## CuGaSTe in R3m, neutral S_i defect, 28-atom cell, from the pure elements
SevenNet-0 (machine-learned potential) results
formation energy: 0.8 eV

## HfSnO4 in P21/c
DFT (PBEsol) results
enthalpy of formation: -2.7 eV per atom

## Pt3LiPd in P2/m
PET-OMat-S (machine-learned potential) results
V/N: 15 Å³/atom

## PbSnSTe in R3m
r²SCAN+rVV10 results
remark: doubtful: the gap is so narrow that the bands may be inverted
direction-averaged hole mass m_h (harmonic mean): 0.081 m₀

## CuSe2 in Pnnm, (010) surface, 6.1 Å film
DFT (PBEsol) results
calculated E_g: 0.0 eV
measured: bulk CuSe2 (phase not stated): band gap 0 eV (a metal, no gap)

## Na2Te, (110) film, about 8 Å thick, with Li for the outermost Na
DFT (PBE) results
IP: 5.0 eV

## ordered Al0.25In0.75P in P-43m
WC results
transverse sound velocity v_t of the polycrystalline aggregate: 2.867 km s⁻¹
Debye temperature from elastic constants: 328.0 K

## (001) pseudobrookite-type magnesium dititanate surface, 15.2 Å film
DFT (PBE) results
mean nearest-neighbour distance: 1.868 angstrom
film thickness t from the outermost nuclear positions: 14.15 angstrom
separation of the closest pair of atoms: 1.685 angstrom

## In6Te2Se3S in Cm, sheet, 2 layers
revPBE+D3(BJ) results
remark: doubtful
EA: 4.3 eV

## PtSeTe in P3m1, free-standing 2D crystal, 3 layers
PBE+D3(BJ) results
remark: doubtful
vacuum work function: 4.1 eV

## ordered Ga0.8Al0.2As in Imm2
HSE06@PBE results
calculated direct band gap: 1.397 eV
measured: Ga0.8Al0.2As (alloy, F-43m): band gap 1.7 eV (film, host layers of quantum well solar cell)

## (110) CoPd2Ni surface in Pmm2, 6.4 Å film
DFT (PBEsol) results
surface energy per unit area: 1.9 J/m²